Computed values

rhombohedral Al3Ti8N7(01-18) (R-3m, rhombohedral) by DFT-r2SCAN => work function 3.31 eV
Y2ScS4 (I4/mmm), (100) surface by DFT-r2SCAN => work function 3.09 eV
BeIr2O4 (Pnma), (121) surface by DFT-r2SCAN => work function 5.41 eV
trigonal Zr30BeIn4CBi18(10-10) (P31m, trigonal) by DFT-r2SCAN => work function 4.01 eV
monoclinic La2NiCu2(1 1 -3) (C2/m, monoclinic), non-spin-polarized by DFT-r2SCAN => work function 3.00 eV
Mn5FeN2 (Cmmm), (010) surface by DFT-r2SCAN => work function 3.61 eV
LiNiSn (Pmmn), (102) surface, no spin by DFT-r2SCAN => work function 3.28 eV
orthorhombic HfBi2(1 3 0) (Pnnm, orthorhombic) by r2SCAN+rVV10 => work function 4.40 eV
Ni3Pd4 (C2/m), (31-1) surface by DFT-r2SCAN => work function 4.77 eV
orthorhombic Pa3O(1 3 0) (Immm, orthorhombic) by DFT-r2SCAN => work function 3.09 eV
V5Mn4Fe2 (I4/mmm), (100) surface by DFT-r2SCAN => work function 3.65 eV
tetragonal ScAg3Hg2(1 0 2) (P4/mmm, tetragonal) by DFT-r2SCAN => work function 4.11 eV
trigonal YAl2Ge2(01-11) (P-3m1, trigonal) by DFT-r2SCAN => work function 3.46 eV
orthorhombic HfIn(0 1 0) (Cmcm, orthorhombic) by DFT-r2SCAN => work function 4.63 eV
trigonal RhPd5(01-12) (P-3m1, trigonal) by DFT-r2SCAN => work function 5.13 eV
tetragonal YHf2Au7(1 1 1) (P4/mmm, tetragonal) by DFT-r2SCAN => work function 4.15 eV
hexagonal Pd3Ga(10-10) (P6_3/mmc, hexagonal) by DFT-r2SCAN => work function 4.85 eV
rhombohedral Sr5Pt2Cu2Sb4Cl2(0001) (R-3m, rhombohedral) by r2SCAN+rVV10 => work function 4.30 eV
monoclinic RhIr3Si2(0 0 1) (P2_1/m, monoclinic) by DFT-r2SCAN => work function 5.04 eV
trigonal GaRe2O6(10-11) (P-31m, trigonal) by DFT-r2SCAN => work function 5.39 eV
tetragonal Sc2WAl3(1 1 1) (P4/mmm, tetragonal) by DFT-r2SCAN => work function 3.98 eV
rhombohedral KGd2H2S2(01-12) (R-3m, rhombohedral) by DFT-r2SCAN => work function 2.37 eV
YAg2Ga (Pmma), (001) surface by DFT-r2SCAN => work function 4.04 eV
1T-CrTe2(0001) by r2SCAN+rVV10 => work function 5.57 eV